When the point defect Sn_Cd in ordered CdSnSb0.5P1.5 in #5 is calculated with r2SCAN+rVV10 with HSE06 band edges (remark: further charges may be stable), the (+2/+1) defect level above the top of the valence band is 0.66 eV, the (+2/+1) defect level below the bottom of the conduction band is 0.14 eV, the (+1/0) defect level above the top of the valence band is 0.74 eV and the donor ionization energy (+1/0) is 0.06 eV.

When the point defect Ni_Mg in Mg2Al2S5 in #164 is calculated with r2SCAN+rVV10 with HSE06 band edges, the unpaired-electron count n_unp at a net charge of +2 is 0.00, the unpaired-electron count n_unp at a net charge of +1 is 1, the unpaired-electron count n_unp at a net charge of 0 is 2 and the unpaired-electron count n_unp at a net charge of -1 is 1.

When a random alloy of Co0.254Pt0.746 in Fm-3m is calculated with r2SCAN, the enthalpy of mixing is -87.0 meV per atom, the regular-solution coefficient of the mixing energy is -0.459 eV per shared site, the net spin moment m_s is 0.78 Bohr magnetons per atom, the crystal density is 18.44 g/cm3 and the relative excess volume V^E/V_Vegard is 2.8 %.

We ran r2SCAN on a (100) slab of TbAsSe in #62 (outermost layer Se, subsurface Tb) and found that its isotropic surface stress f (tensile positive) is 2.5 N/m.

When a (010) slab of Y6OsI10 in #2 (outermost layer I, subsurface I and YI, from the bulk band edges) is calculated with r2SCAN+rVV10, the EA is 3.87 eV.

When the F_O–H_i center in ZrSiO4 in #141 is calculated with HSE06, the total magnetic moment in charge state +2 is 0 μB, the total magnetic moment in charge state 0 is 0 μB, the total magnetic moment in charge state -1 is 1 μB and the total magnetic moment in charge state -2 is 0 μB.

We ran DD-RSH-CAM on the point defect Va_S in Ga2TeS2 in #9 (site 4a at 0.19 0.09 0.61) (remark: further charges may be stable) and found that its (+2/0) defect level above the top of the valence band is 0.55 eV, its (+2/0) defect level below the bottom of the conduction band is 2.35 eV, its (0/-2) defect level above the top of the valence band is 2.23 eV and its (0/-2) defect level below the bottom of the conduction band is 0.67 eV.

When the point defect Va_Sc in zircon-type ScAsO4 is calculated with r2SCAN with HSE06 band edges (remark: further charges may be stable), the (+1/-1) defect level above the top of the valence band is 1.34 eV, the (+1/-1) defect level below the bottom of the conduction band is 4.66 eV, the (-2/-3) defect level above the top of the valence band is 2.01 eV and the (-2/-3) defect level below the bottom of the conduction band is 3.99 eV.

When a (011) slab of orthorhombic Y2W3O12 (outermost layer 2 O (out of 3 O), subsurface W (out of WO), O (out of WO), O, O, O, O, O (out of 3 O), O, Y2W2, 6 O, Y2W2, O, 3 O, O, O, O, O, WO, WO, O, O, O, O, 3 O and O, from the bulk band edges) is calculated with HSE06, the VBM depth below vacuum is 9.37 eV.

We ran PBE0 on Hf on In's site next to interstitial H in bixbyite In2O3 in Ia-3 and found that its E_bind (Hf_In^+1 + H_i^+1 → (Hf_In-H_i)^+2, energy released on pairing) is -0.33 eV.

We ran HSE06 on HgAu2S2 in #12 and found that its theoretical band gap energy E_g of the free-standing monolayer is 3.84 eV.

When the (001) surface of NiPS3 in C2/m (ending in 3 S over P) is calculated with r2SCAN+rVV10, the outward relaxation of surface S atoms relative to the slab center is 0.01 Å.

When a (01-12) slab of Ba4Nb2O9 in #164 (outermost layer a half-occupied layer of O, subsurface Nb, from the bulk band edges) is calculated with r2SCAN, the VBM depth below vacuum is 5.02 eV.

When ordered Ta0.5Nb0.5S2 in #6 is calculated with r2SCAN+rVV10, the electron affinity (EA) of a single layer is 5.96 eV, the monolayer thickness between outermost atomic centers is 3.14 Å, the single-layer strain on separation from the parent crystal is 0.0 %, the interlayer distance in the bulk crystal is 6.15 Å and the d_min (interlayer, atom to atom) is 3.58 Å.

We ran r2SCAN with HSE06 band edges on the point defect Sr_Sc in Sr2BiScO6 in #14 (remark: further charges may be stable) and found that its unpaired-electron count n_unp at a net charge of +1 is 0.00, its unpaired-electron count n_unp at a net charge of 0 is 1 and its unpaired-electron count n_unp at a net charge of -1 is 0.00.

When the point defect Cl_O in Li2Pt(IO3)6 in #143 (site 3d at 0.22 0.12 0.22, in equilibrium with the phases into which the crystal would decompose) is calculated with r2SCAN with HSE06 band edges (remark: further charges may be stable), the formation energy (E_F = E_g/2) is 2.15 eV.